DFT results

Task: estimate the PBEsol ΔSCF on r²SCAN+rVV10 geometries result for a Br atom (in Br3Si; bonded to Si, and to Zr of the surface) of reacted SiBr4 (split into Br3Si (on O and Zr) and Br (on Zr)) on pristine monoclinic ZrO₂(1̄11) (θ = 0.75 nm⁻²) (remark: not checked against measurements; other products may be lower).
Answer: Br 3d5/2 XPS chemical shift referenced to the Br atom bonded to Si in the free SiBr₄ molecule -0.78 eV